First-principles data

Compound	Space group	System	Theory	Remark	Result
zirconium silicate	I4_1/amd	vacancy-H pair (V_Si–H_i), charge -3, atom: O with 1 H at 0.98 Å and 2 Zr at 2.05 to 2.18 Å, 1.0 Å from the defect	PBEsol ΔSCF on r²SCAN geometries	such values missed their lab check	O 1s core-electron binding energy shift (ΔCEBE) relative to the pristine lattice -1.06 eV
rhombohedral LAO	-	Si-vacancy pair (SiAl–VO), charge +1, atom: O with 1 Si at 1.83 Å, 1 Al at 1.99 Å and 4 La at 2.58 to 2.80 Å, 1.8 Å from the defect	r²SCAN ΔSCF	such values missed their lab check	O 1s core-electron binding energy shift (ΔCEBE) relative to the pristine lattice 0.38 eV; initial-state component of the oxygen 1s XPS chemical shift, referenced to the defect-free host 0.62 eV; final-state contribution to the O 1s core-level shift relative to the perfect crystal -0.24 eV
amorphous GaZnO_x (Ga/Zn = 1/1)	-	O atom (neighbours Ga at 1.85 Å (which has 4 O), Ga at 1.89 Å (4 O), Ga at 1.98 Å (3 O); 3.07 Å from the defect) at an O vacancy (charge 0; the missing O was bonded to 1 Ga and 3 Zn; nearest metals Zn at 1.6 Å, Ga at 1.6 Å, Zn at 1.8 Å, Ga at 3.0 Å and Zn at 3.0 Å)	HSE06 ΔSCF on r²SCAN geometries	not checked against measurements; a learned potential made the glass	O 1s core-level binding energy shift relative to the O average in the defect-free film 0.38 eV
(001)-oriented monoclinic HfO2 on amorphous SiO2	-	O atom (bonded to 2 Si at 1.61 to 1.67 Å with an angle of 131°; 3.4 Å from the defect's centre; 2.7 Å into the amorphous SiO2 from the interface) at an O vacancy with added 2 F (charge 0; 0.1 Å into the amorphous SiO2 from the interface) in a stack	r²SCAN ΔSCF on HSE06 geometries	atoms' shifts narrowly missed their lab check; one small model of the interface; atoms move off their sites	O 1s binding energy shift with respect to the same atom without the defect -0.03 eV
amorphous Al2O3 on amorphous InGaZnO4	-	O atom (bonded to 4 Al at 1.85 to 1.98 Å; 4.0 Å from the defect's centre; 1.1 Å into the amorphous Al2O3 from the interface) at an O vacancy (charge +2; 5.1 Å into the amorphous Al2O3 from the interface) in a stack	PBEsol ΔSCF on HSE06 geometries	atoms' shifts narrowly missed their lab check; one small model of the interface; includes a wider rearrangement of the stack; not converged with the cell's size	core-level shift (CLS) of O 1s from its mean binding energy inside the pristine (defect-free) amorphous Al2O3 1.69 eV; initial-state part of ΔEB(O 1s) w.r.t. the mean EB of interior sites in amorphous Al2O3 with the defect absent 1.73 eV
aminated m-HfO2(001) surface with bridging NH2 and bridging OH coverages of 3.8 and 3.8 nm⁻², respectively	-	O atom (bonded to H and O, and to Hf of the surface) of intact adsorbed H2O2, adsorbate coverage of 0.95 per nm²	PBEsol ΔSCF on r²SCAN+rVV10 geometries	not checked against measurements; the surface is metastable, as it has a lower form; less sure, as electrons probably drifted into a level that the hole pulls down	O 1s CLS vs. gaseous H2O2 (O site bonded to H and O) -2.28 eV
a-HfO2-coated a-In2O3	-	O atom (bonded to 2 In at 2.06 to 2.10 Å and 1 Hf at 2.17 Å; 4.1 Å from the defect's centre; 1.4 Å into the amorphous In2O3 from the interface) at Al on In's site with added H (charge +1; 1.0 Å into the amorphous HfO2 from the interface) in a stack	r²SCAN ΔSCF on HSE06 geometries	atoms' shifts narrowly missed their lab check; one small model of the interface	core-level shift (CLS) of O 1s from its mean binding energy inside the pristine (defect-free) amorphous In2O3 0.01 eV
hydroxyl-covered monoclinic ZrO2(-111) with a bridging OH density of 4.5 × 10¹⁴ cm⁻²	-	O atom (in C9H17N2O3Zr; bonded to 2 O) of the adsorbed product of the step O-Zr(C5H5)(NMe2)2* + O3 → O-Zr(C5H5)(NMe2)(NMeCH2-OOOH)* (earlier: ZrCp(NMe2)3 binds at O-H and loses NMe2 as HNMe2), adsorbate coverage of 0.75 per nm²	HSE06 ΔSCF on r²SCAN+rVV10 geometries	not checked against measurements; the product may have lower forms; less sure, as electrons probably drifted into a level that the hole pulls down	oxygen 1s core-level binding-energy shift relative to O bonded to 2 O in gaseous O3 -7.89 eV
hydroxylated α-Al2O3(0001) slab carrying 15.3 bridging OH groups per square nanometer of surface	-	O atom (bonded to C and Ti; accepting an H bond from O; one of 4 alike) of intact adsorbed Ti(OEt)4, adsorbate coverage of 0.73 per nm²	r²SCAN ΔSCF on r²SCAN+rVV10 geometries	not checked against measurements	core-level O 1s binding-energy shift (relative to O bonded to C and Ti in gaseous Ti(OEt)4) -0.68 eV; initial-state part of the O 1s shift (relative to O bonded to C and Ti in gaseous Ti(OEt)4) 0.19 eV; final-state (screening) part of the O 1s shift (relative to O bonded to C and Ti in gaseous Ti(OEt)4) -0.87 eV
cubic yttria	Ia-3	Hf-Si pair (HfY–SiY), charge -2, on the Y site with 6 O at 2.25 to 2.33 Å and the Y site with 6 O at 2.28 Å, atom: O with 1 Hf at 1.95 Å and 2 Y at 2.19 to 2.34 Å, 2.0 Å from the defect	PBEsol ΔSCF on r²SCAN geometries	such values missed their lab check	O 1s core-electron binding energy shift (ΔCEBE) relative to the pristine lattice -1.09 eV
amorphous In-Zn oxide (In:Zn = 5:1)	-	O atom (neighbours In at 2.15 Å (which has 6 O), In at 2.16 Å (5 O), In at 2.18 Å (6 O), In at 2.31 Å (5 O); 2.44 Å from the defect) at an O vacancy holding one H (charge +1; as H on metal; the missing O was bonded to 4 In; nearest metals In at 2.1 Å, In at 2.2 Å, In at 2.2 Å, In at 2.4 Å and In at 3.8 Å)	HSE06 ΔSCF on r²SCAN geometries	not checked against measurements; a learned potential made the glass; includes a lasting rearrangement of the glass; without the cell's charged background, about 0.2 eV higher per unit of positive charge	O 1s core-level binding energy shift relative to the O average in the defect-free film 0.41 eV
rutile germania	-	Sb-vacancy pair (SbGe–VGe), charge -3, atom: O with 1 Ge at 1.77 Å and 1 Sb at 1.86 Å, 1.9 Å from the defect	PBEsol ΔSCF on r²SCAN geometries	such values missed their lab check	O 1s core-electron binding energy shift (ΔCEBE) relative to the pristine lattice -2.03 eV